First-principles data

| formula | system | theory | remark | intrinsic-atomic-orbital (IAO) charge of Si (ground state) [e] |
|---|---|---|---|---|
| SiO2 film on the Si(001) substrate in model 2 | Si atom (bonded to 2 O at 1.62 to 1.64 Å and 2 Si at 2.31 to 2.42 Å; 0.1 Å into the amorphous SiO2 from the interface) in a stack | HSE06 | one small model of the interface | 1.05 |